With GW (G0W0@PBE), we obtain for SnPtS4 (C2/m) (+2% biaxial strain in the (100) plane) a calculated smallest direct gap of 1.748 eV.

Calculations on orthorhombic AlB5P6 (Amm2, #38) (at 2 GPa) with GFN1-xTB (tight binding) yield a density of states within about 0.4 eV of the Fermi level of 0.099 states/eV per atom.

With HSE06@PBE, we obtain for tetragonal Sr3HfZr2O9 (P4/mmm, #123) (+2% uniaxial strain along [001], other dimensions held) a calculated smallest direct gap of 5.580 eV.

With PET-OMat-S (machine-learned potential), we obtain for rhombohedral TaVMoC2 (R3m, #160) an elastic constant C44 of 114.6 GPa, a Poisson's ratio (Hill average) of 0.286, a longitudinal speed of sound in a polycrystal of 6.488 km/s, a transverse speed of sound in a polycrystal of 3.551 km/s and an elastic Debye temperature of 521.4 K.

With DFT-PBE, we obtain for rhombohedral GaAlO3 (R-3c, #167) (on the lattice of InAlO3) a hole mass (harmonic mean over directions) of 0.607 m_e.

With rVV10, we obtain for Cd3Sn2CuO6 (P4mm) a volume of 16.0 Å³/atom.

With MACE-MPA-0 (machine-learned potential), we obtain for monoclinic VNi3Si4 (Pm, #6) a bulk modulus of 143 GPa.

With DFT-PBE, we obtain for tetragonal Mn2FeNi (P4/mmm, #123) (-2.25% biaxial strain in the (100) plane, other dimensions held) a density of states within about 0.2 eV of the Fermi level of 1.047 states/eV per atom, a mean Fermi velocity of 2.359 10⁵ m/s, a spin polarisation near the Fermi level of 20.34 % and a largest spin moment on one atom of 2.597 μB.

With DFT-PBEsol, we obtain for a 2D form of rhodium(IV) oxide (RhO2) a work function of 6.89 eV.

With DFT-PBE, we obtain for monoclinic Ag3Cu3Sn2 (Pm, #6) (+2% uniaxial strain along [100]) a lattice constant a of 5.043 Å, a lattice constant b of 4.492 Å, a lattice constant c of 6.085 Å, a density of 9.059 g/cm³, a mean distance to the nearest neighbour of 2.736 Å and a shortest distance from Ag to its first shell of neighbours of 2.738 Å.

With PBE+D3(BJ), we obtain for zinc-blende GaN (F-43m) a mean electronic relative permittivity of 6.106, a long-wavelength refractive index (mean over directions) of 2.471 and a birefringence (extraordinary less ordinary index) of 0.000. Measurements on it find an electronic permittivity of 5.35 (zinc blende, single crystal, 300 K) and a refractive index of 2.5 (zincblende, at 413 nm).

Calculations on orthorhombic Pt2GeSi (Pmc21, #26) (+2% biaxial strain in the (001) plane) with DFT (LDA) yield a density of states within about 0.2 eV of the Fermi level of 0.287 states/eV per atom.

With PBE0, we obtain for AlBN2 (P3m1) a calculated band gap of 6.32 eV.

With DFT-PBE, we obtain for orthorhombic Ba2TiSnO6 (Pmm2, #25) (+2% biaxial strain in the (001) plane) a calculated band gap of 1.52 eV.

With DFT-r2SCAN, we obtain for tetragonal SmCuGa3 (I-4m2, #119) a calculated band gap of 0.00 eV.

Calculations on monoclinic Co3Ni5Si8 (Pm, #6) (+2% uniaxial strain along [001]) with SevenNet-l3i5 (machine-learned potential) yield a volume of 12.1 Å³/atom.